compound	system	theory	remark	result
loss of one H atom from adsorbed CH2C to the Hf/N-terminated HfN(100) surface, leaving CHC* and H*	-	RPBE//rev-vdW-DF2	not checked against measurements; the program warned about an electronic state	ΔE_rxn (species adsorbed separately) -0.42 eV
decomposition of adsorbed star-like C4 to adsorbed CCC and an adsorbed C atom over Ru(10-15)	star-C4: three bare carbon atoms around a fourth	optB88-vdW//rev-vdW-DF2	not checked against measurements	ΔE_rxn (species adsorbed separately) -1.13 eV
the reaction CoH(PF3)* → Co(PF3)* + H* on Si-terminated CoSi2(111)	-	r2SCAN+rVV10//rev-vdW-DF2	this method puts whole depositions too far uphill	ΔE_rxn (species adsorbed separately) -0.23 eV
reaction Ti(N(CH3)2)2(NH2)Cl* → Ti(N(CH3)2)2Cl* + NH2* on N/Ti-terminated TiN(100)	-	rev-vdW-DF2	this method puts whole depositions too far uphill	ΔE_rxn (species adsorbed separately) 1.41 eV
clean AlAs(110)	reaction Ga (adatom) + Al (top layer) → Ga (top layer) + Al (adatom) (an adatom's exchange into the top layer), 1.36 nm² cell	HSE06-D3(BJ)//r2SCAN+rVV10	not checked against measurements	Δ_rE 0.62 eV
otherwise H-saturated Si(110)	reaction SnH3* → SnH* + H2(g) (elimination from an adsorbed fragment; the group's H leaves with one of its own H atoms) at two bonded surface atoms (Ge-SnH3 and Ge-H), surface supercell of 1.25 nm²	rev-vdW-DF2//r2SCAN+rVV10	not checked against measurements; the surface rearranged as it relaxed	ΔE_rxn (separated products) 0.31 eV; reaction energy to the adsorbed products, before desorption 0.26 eV; desorption energy E_des (gaseous product) 0.05 eV
elementary step *Al(N(CH3)2)Cl → *Al(N(CH3)2) + *Cl on the Al termination of RuAl(100)	-	RPBE//rev-vdW-DF2	this method puts whole depositions too far uphill	ΔE_rxn (species adsorbed separately) 0.15 eV
hydroxylated monoclinic ZrO2(-111), with 4.5 bridging OH per nm²	reaction O-H* + Mo(MeCp)(CO)2(NO) → O-Mo(CO)2(NO)* + MeCpH (Mo(MeCp)(CO)2(NO) = dicarbonyl(methylcyclopentadienyl)(nitrosyl)molybdenum), 1.33 nm² cell	ωB97M-V//r2SCAN+rVV10	not checked against measurements	ΔE_rxn (separated reactants → adsorbed products) 0.11 eV; E(separated products) − E(separated reactants) 0.59 eV; desorption energy E_des of the gas-phase product 0.48 eV
otherwise unpassivated Ge(001)-(2×1)	reaction Cl* + H* → HCl(g) (recombinative desorption) at the two atoms of one dimer (Ge-Cl and Sn-H), surface supercell of 2.56 nm²	r2SCAN+rVV10	not checked against measurements	ΔE_rxn (separated products) 1.56 eV; reaction energy to the adsorbed products, before desorption 1.26 eV; desorption energy E_des (gaseous product) 0.30 eV
F atom transfer from adsorbed AlH3F to the Al-terminated Al3Ti(110) surface, leaving AlH3*	-	RPBE//rev-vdW-DF2	this method puts whole depositions too far uphill	ΔE_rxn (species adsorbed separately) 0.15 eV
the reaction MoOCl4* → MoCl4* + O* on Mo(110) precovered with 5.3 Cl per nm²	1.12 nm² cell	optB88-vdW//rev-vdW-DF2	this method puts whole depositions too far uphill; the layer rearranges into a higher form than its reference, and a lower one may exist; it may split as it lands	ΔE_rxn (species adsorbed separately) -0.84 eV
amorphous Al2O3 with 7.2×10¹⁴ OH/cm²	reaction WF6 → WF5* + F* at a full inhibitor layer of bis(dimethylamino)dimethylsilane (bound by SiMe2(NMe2)2 + H* → SiC4H12N* + C2H7N; 1.8 per nm²), supercell area of 1.11 nm²	optB88-vdW//r2SCAN+rVV10	not checked against measurements; a product has no bond to the surface, and might desorb; a surface atom is drawn up, over an unknown barrier; one patch of a glass that a learned potential made; other bonds change too; the slab has a lower form	ΔE_rxn (separated reactants → adsorbed products) -2.27 eV